First-principles data

1. HfCrN$_{2}$ [P4/mmm, tetragonal]: PBEsol V/N 10.3 Å^3/atom